First-principles data

HSE06 ΔSCF on r2SCAN geometries run on low-density a-InGaZnO4 (ρ = 5.24 g/cm³), metal atom (of those within 4 Å) whose 1s level changes most at interstitial H (charge +1) (remark: not checked against measurements; a learned potential made the glass; without the cell's charged background, about 0.2 eV higher per unit of positive charge; some sites include a lasting rearrangement of the glass) finished: core-level Zn 2p binding-energy shift (relative to its element's mean in the defect-free film, mean over the 4 sites where it's bonded to 3 O) = 0.63 eV, core-level Zn 2p binding-energy shift (relative to its element's mean in the defect-free film, mean over the 10 sites where it's bonded to 4 O) = 0.29 eV